Computed values

vacuum-separated Hf0.5Zr0.5O2 (100) slab containing 6 cation planes and constructed from the non-centrosymmetric orthorhombic structure (space group Pca2_1), polarization along c, layer-ordered Hf/Zr, 1×2 surface cell, clean faces, 1 Ba on Hf sites and 1 O vacancy per 51 Å², dopants in the surface cation layer on the side whose vacuum level was lower in the undoped film
functional: r²SCAN+rVV10
remark: this method missed its lab check
energy change on moving Ba out of the middle of the film, negative if favorable: -2.837 eV per Ba